According to DFT-PBEsol, the band of the umbrella of SiH3 bonded to Si (one mode per cell) at the reacting site after the step Si2H6(g) → Si2H5* + H* (at two neighbouring top atoms (bare Si and bare Si)) on otherwise H-saturated Si(111) surface (1.2 nm² cell) (remark: not checked against measurements; the product may have lower forms; rough, from few k-points) has a total in-plane IR intensity per cell (both components added) of 260 km/mol.
According to harmonic transition-state theory on r²SCAN+rVV10//rev-vdW-DF2, the reaction H2O* + F* → HF* + OH* on Al/Cu-terminated θ-CuAl2(101) (remark: the same calculation in rev-vdW-DF2 missed its lab check on barriers) has a log10 of the reverse rate constant in s⁻¹ at 300 °C, per site at unit coverages of 12.8.
According to harmonic transition-state theory on r²SCAN+rVV10//rev-vdW-DF2, the reaction CH2OH* → CH2* + OH* on Al/Ru-terminated RuAl(110) (remark: the same calculation in rev-vdW-DF2 missed its lab check on barriers; the slab's lower magnetic state isn't used) has a log10 of the forward rate constant in s⁻¹ at 200 °C of 11.8, a log10 of the forward rate constant in s⁻¹ at 300 °C of 12.1, a log10 of the forward rate constant in s⁻¹ at 400 °C of 12.3 and a log10 of the reverse rate constant in s⁻¹ at 300 °C, per site at unit coverages of 1.1.
At the HSE06 on r²SCAN geometries level, an In atom (bonded to 6 O; 3.29 Å from the defect) at an O vacancy with one H 2.4 Å away (charge -1; as H on metal; the missing O was bonded to 3 In and 1 Ga; the metals nearest to the vacant site are Ga at 1.4 Å, In at 1.9 Å, In at 2.1 Å, In at 2.5 Å and Ga at 3.4 Å) in amorphous-phase InGaZnO4 (remark: such values missed their lab check, which had only other elements; a learned potential made the glass; it may ionize in a larger cell; metals trap two of the electrons, and in HSE06 such forms are almost never as stable as charge +1) shows a ¹¹⁵In nuclear quadrupole coupling constant (C_Q) of 247 MHz.
According to rev-vdW-DF2, the fluorine atom adsorbed on the (10-11) surface of ruthenium (1.5 F atoms/nm², most stable site) has a vertical position of F above the clean surface's outermost atoms of 1.52 Å, a minimum F–Ru interatomic distance of 2.21 Å and a net Bader charge of F of -0.63 e.
According to ωB97X-D3(BJ), the product complex of the gas-phase ligand exchange YCp3 + AlCl3 → YCp2Cl + AlCpCl2 (singlet) has a relative entropy at 298 K and 1 bar (vs. separated reactants) of -155.3 J/(mol K), an Y···Cl separation in the additional bonding contact between the reactants of 2.67 Å, a Mayer bond index of the additional Y–Cl bond joining the two reactants of 0.49 and a Hirshfeld fragment charge (first reactant) of 0.16 e.
According to DFT-r2SCAN, a free-standing (101) slab, 0.39 nm thick, of ditantalum silicide (Ta2Si) (I4/mcm, no. 140) (6 atomic layers, both faces Ta-terminated and cut 0.34 Å above the next Si layer, 300 K, current along [1-1-1], by projection on atomic spheres) has a G_layer/G_total (ballistic, layer 1 from the top, Ta) of 24.3 %, a G_layer/G_total (ballistic, layer 2 from the top, Si) of 4.2 % and a G_layer/G_total (ballistic, layer 3 from the top, Ta) of 21.6 %.
At the PBE0-D3(BJ)//ωB97X-D3(BJ) level, the gas-phase dissociative electron attachment e⁻ + SbH2(OtBu) → SbH(OtBu) + H⁻ (remark: not checked against measurements) shows a thermochemical threshold at 0 K of 2.02 eV.